Task: estimate the r2SCAN with HSE06 band edges result for Ga on Sr's site in Sr5Ga6O14 (P21/c) (site 4e at 0.16 0.09 0.47).
Answer: lattice relaxation energy for hole capture by the 0 charge state 1.67 eV and Eem (radiative h⁺ capture, initial charge 0) 1.52 eV

Task: estimate the r2SCAN with HSE06 band edges result for S on Cl's site in Pb2NbO2(SeO3)2Cl (P21) (remark: further charges may be stable).
Answer: relaxation energy E_rel (electron capture, initial charge 0) 0.75 eV, mean energy of the phonons coupled to electron capture by a center of charge 0 32 meV, lower-bound Huang-Rhys factor for capture of an electron by the defect with charge 0 23.1, configuration-coordinate crossing-point barrier for electron capture by the 0 charge state 0.60 eV, emission maximum assuming radiative electron capture by a center of charge 0 1.34 eV and PL FWHM (300 K, electron capture, initial charge 0) 0.49 eV

Q: What does r2SCAN+rVV10 with HSE06 band edges give for a Tb-on-Cs antisite (Tb_Cs) in Cs₃Tb₂DyS₆ (#12) (at (x, y, z) = (0, 0.33, 0), Wyckoff 4g) (remark: further charges may be stable)?
A: The lattice relaxation energy for hole capture by the +1 charge state is 0.33 eV, the mean phonon energy ħω for hole capture at q = +1 is 28 meV, the lower limit of the Huang-Rhys parameter for hole capture at q = +1 is 11.7, the classical barrier ΔEb for non-radiative hole capture in the +1 charge state is 3.10 eV, the Eem (radiative h⁺ capture, initial charge +1) is 2.03 eV and the emission FWHM at room temperature for hole capture in charge state +1 is 0.32 eV.

Task: estimate the DD-RSH-CAM result for Cr on Li's site in ferroelectric LiNbO3 (R3c) (remark: further charges may be stable).
Answer: relaxation energy E_rel (electron capture, initial charge +3) 1.27 eV, lower-bound Huang-Rhys factor for capture of an electron by the defect with charge +3 15.3 and configuration-coordinate crossing-point barrier for electron capture by the +3 charge state 2.48 eV